Computed values

Mo (#229), Mn_Mo-C_i pair, 108-site supercell, pair separation 3.52 Å, 2 common host neighbors, C coordinated by 6 Mo; r²SCAN; relaxation volume change ΔV_rel on pairing 0.2 Å3; maximum displacement d_max of the host atoms 0.38 Å; q_Bader(Mn) 0.28 e; shortest manganese-molybdenum distance 2.74 Å; off-center displacement of Mn 0.03 Å; q_Bader(C) -1.50 e
Cu (#225), Co_Cu–F_Cu defect pair, 108-site supercell, pair separation 2.12 Å, lattice-site separation 2.53 Å, 2 common host neighbors; r²SCAN; relaxation volume change ΔV_rel on pairing 0.6 Å3; maximum displacement d_max of the host atoms 0.09 Å; q_Bader(Co) 0.32 e; shortest cobalt-copper distance 2.51 Å; off-center displacement of Co 0.03 Å; q_Bader(F) -0.76 e
Ru (P63/mmc), Al-Ti pair (Al on Ru's site and Ti on Ru's site), 96-site supercell, 3.77 Å apart, on lattice sites 3.79 Å apart, sharing 4 host neighbours; r²SCAN; relaxation volume change ΔV_rel on pairing 0.0 Å3; maximum displacement d_max of the host atoms 0.05 Å; q_Bader(Al) 2.00 e; shortest aluminum-ruthenium distance 2.66 Å; off-center displacement of Al 0.02 Å; q_Bader(Ti) 1.43 e